DFT results

HSE06-D3(BJ)//r2SCAN+rVV10 predicts that the reaction [C4H9S]* + Hf(NMe2)4 → NMe2* + [C4H9S]Hf(NMe2)3 (Hf(NMe2)4 = tetrakis(dimethylamido)hafnium) at a full inhibitor layer of butanethiol (bound by BuSH + OH* → C4H9S* + H2O; 5.2 per nm²), less one molecule per cell, on OH-terminated amorphous InGaZnO$_4$ (6.9 OH nm⁻²) (A = 1.16 nm² per cell) (remark: not checked against measurements; from a constrained structure, not a true saddle; one patch of a glass that a learned potential made; the slab has a lower form) has an energy of the transition state with respect to the separated reactants of 1.09 eV and an activation energy from the adsorbed state of 1.72 eV.
HSE06 hybrid DFT predicts that the (B$_{Si}$ + V$_{O}$) complex in α-quartz SiO$_2$ (lowest-energy configuration for each charge state) (remark: not checked against measurements) has a charge-state +1 relaxation volume, Fermi level pinned to the valence band edge of -12.6 Å3, a charge-state +1 relaxation volume, Fermi level pinned to the conduction band edge of 4.2 Å3, a rate of change of the formation energy with equibiaxial tensile strain in (001), charge +1, Fermi level at the top of the valence band of 35 meV/%, a strain derivative of the defect formation energy for uniaxial stress along [100] (tensile strain positive), charge state +1, E$_F$ at the VBM, minimum over defect orientations of -16 meV/% and a maximum strain derivative of the defect formation energy over orientations, uniaxial tension along [100], charge state +1, Fermi level at the VBM of 72 meV/%.